Simulation summary

Q: What does HSE06-D3(BJ)//r2SCAN+rVV10 give for the etch step (*Si)2(*SiH)Si(NH2) + HF(g) → (*Si)2SiF(NH2) + *SiH2 (HF breaking the Si-Si dimer bond) on Si(100)-(2×1), with one NH2 and one H on each dimer, and every NH2 on the same side of the row (1.18 nm² cell) (remark: not checked against measurements)?
A: The adsorption energy before reaction (negative if bound) is -0.75 eV and the reaction energy (from the separated reactants to the product) is -1.38 eV.

Q: What does r2SCAN+rVV10 give for the etch step (*O)2SiF(OH) + HF(g) → (*O)SiF2(OH) + *OH (HF breaking the Si-O back bond) on α-quartz SiO2(0001) with 9.7 geminal silanols per nm² (1.44 nm² cell) (remark: not checked against measurements)?
A: The adsorption energy before reaction (negative if bound) is -0.57 eV, the reaction energy (from the separated reactants to the product) is -0.13 eV and the reaction energy (from the separated reactants to the product, at the best site found) is -0.40 eV.

Q: What does RPBE//r2SCAN+rVV10 give for the etch step F2(g) → F (on a further Ge) + F (on its neighbour Ge and a further Ge), with the surface's Ge-Ge parted (the first reaction of F2 near the Si-Ge back bond of (*Ge)(*Si)SiF2; once the site has reacted with 1 F2) on Si0.5Ge0.5(100)-(2×1) with its dimer atoms each bearing one F (Si site starting with two Si–F bonds (1.59, 1.59 Å), one Si–Si bond (2.34 Å) and one Si–Ge bond (2.38 Å), 1.22 nm² periodic cell) (remark: not checked against measurements; one random arrangement of the alloy)?
A: The adsorption energy before reaction (negative if bound) is 0.19 eV and the reaction energy (from the separated reactants to the product) is -3.85 eV.

Task: estimate the rev-vdW-DF2//r2SCAN+rVV10 result for the ligand transfer F* + BCl3 → Cl* + BFCl2, which hands Cl to a top Al atom (originally bonded to 3 O and 3 F; already with 2 Cl in place of as many F) on fluorinated α-Al2O3(0001) with 15.3 F/nm² (1.37 nm² supercell) (remark: not checked against measurements).
Answer: adsorption energy before reaction (negative if bound) -0.29 eV